First-principles data

negatively charged NV center in cubic SiC with Sn at one side site and two back sites and strain components of +2%, +2% and −1% | r2SCAN hyperfine tensor | anisotropic component b of the hyperfine interaction with ¹³C at C1: 17.6 MHz